ScAgW2O8 (I-4m2) | r²SCAN+rVV10 | computed bandgap 1.7 eV
Y2Zn2Pb (P4/mbm) | r²SCAN+SOC | computed bandgap 0.0 eV